DFT results

Compound; Case; Theory; Remark; Formation energy at the most stable site in charge state 0 [eV]
vacant O site in amorphous In–Ga–Zn oxide (In:Ga:Zn = 4:1:1); Δμ = 0 relative to ½O2, E_F = CBM, sample 5 with 174 atoms; r2SCAN; "a learned potential made the glass; not checked against measurements"; 2.81